{"compound": "alpha-quartz SiO2", "space_group": "P3221", "system": "+2% isotropic strain within the (0001) plane", "method": "r²SCAN+D3(BJ)-ATM", "frequency of the lowest Γ-point optical mode (negative values denote imaginary frequencies) [cm⁻¹]": 123.4, "mean clamped-ion dielectric constant": 2.362, "directionally averaged long-wavelength refractive index": 1.537, "refractive index difference ne − no": 0.003, "measured": "unstrained SiO2 (quartz, P3121): refractive index = 1.544 (at 589 nm, birefringent), size of the birefringence = 0.009 (amethyst quartz); unstrained SiO2 (α-quartz, P3121): electronic permittivity = 2.4"}